We ran r²SCAN+rVV10 on the etch step (*O)3SiF + H2O(g) + H2O(g) → (*O)2SiF(OH) + *OH + H2O(g) (H2O breaking the Si-O back bond, with a second H2O as the proton's relay) on amorphous SiO2 slab terminated with OH at an areal density of 4.1 nm⁻² (Si site with initial bond lengths Si-F 1.58 Å and Si-O 1.60, 1.61, 1.63 Å, breaking the 1.61 Å bond, 1.45 nm² cell) (remark: one patch of a glass that a learned potential made; one site of one small amorphous model; other bonds change too; the reference surface relaxed to a lower form; the surface is metastable, as it has a lower form) and found that its computed thin-slab band gap including surface states after the reaction step and removal of any gaseous product is 6.38 eV.

We ran harmonic transition-state theory on RPBE//rev-vdW-DF2 on the reaction Al(acac)(CH3)2* → Al(acac)(CH3)* + CH3* on Al/Rh-terminated RhAl(110) (acac: acetylacetonate) (remark: the saddle has no imaginary mode on a rigid slab; an earlier saddle may be higher) and found that its log10(k_rev/s⁻¹) at 300 °C, per site at unit coverages is 6.4 and its log10 of the probability of reaction per surface impingement from the gas at 300 °C is -18.1.